| Compound | Symmetry | Functional | Result |
|---|---|---|---|
| ZrTeS₂ | P2₁/m, no. 11 | r²SCAN+rVV10 | elastic constant C44 19.4 GPa; elastic constant C55 10.0 GPa; elastic constant C66 31.2 GPa; elastic constant C15 -6.1 GPa; elastic constant C25 -0.1 GPa; elastic constant C35 4.1 GPa |
| La₂ZrRh₄Ge₃ | P-4m2, no. 115 | DFT (r2SCAN) | elastic constant C11 195 GPa; elastic constant C12 103 GPa; elastic constant C13 110 GPa; elastic constant C33 185 GPa; elastic constant C44 35.5 GPa; elastic constant C66 68.5 GPa |
| Mg₄P₆N₁₂Se | I-43m, no. 217 | DFT (r2SCAN) | elastic constant C11 228 GPa; elastic constant C12 114 GPa; elastic constant C44 93.7 GPa |
| K7NbAs4 | Pmn21 | r²SCAN+rVV10 | elastic constant C11 30.6 GPa; elastic constant C12 17.6 GPa; elastic constant C13 10.6 GPa; elastic constant C22 39.3 GPa; elastic constant C23 11.7 GPa; elastic constant C33 29.6 GPa |
| GeSb4S7 | P21/m | r²SCAN+rVV10 | elastic constant C44 9.9 GPa; elastic constant C55 14.2 GPa; elastic constant C66 28.3 GPa; elastic constant C15 -0.4 GPa; elastic constant C25 -0.6 GPa; elastic constant C35 0.3 GPa |
| C₁₂H₁₄CuN₄O₄ | P2₁, no. 4 | r²SCAN+rVV10 | elastic constant C11 32.4 GPa; elastic constant C12 10.9 GPa; elastic constant C13 22.4 GPa; elastic constant C22 15.2 GPa; elastic constant C23 16.1 GPa; elastic constant C33 31.9 GPa |
| Sr3Pd2Sb4 | C2/m | r²SCAN+rVV10 | elastic constant C46 -2.2 GPa |
| La3GaOS5 | Pnma | DFT (r2SCAN) | elastic constant C44 46.5 GPa; elastic constant C55 35.7 GPa; elastic constant C66 43.4 GPa |